Formula; Space group; Case; Method; Result
AcSBr; R3̄m; non-spin-polarized; r²SCAN+rVV10; E_f -2.44 eV per atom
WS₂Cl₂; C2/m; -; r²SCAN+rVV10; mean atomic volume 23.2 Å^3/atom
contact with 3 atomic layers of BeTe sandwiched between Ag and GaP(110); -; -; LDA; "n-type Schottky barrier height 1.61 eV; decimal logarithm of the density of states at the middle of the band gap 13.21 per eV and cm²; work of separation (WoS) 1.32 J m-2"
MgAl₂Se₄ (0001) surface; R3̄m; -; r²SCAN+rVV10; specific surface energy 0.11 J m-2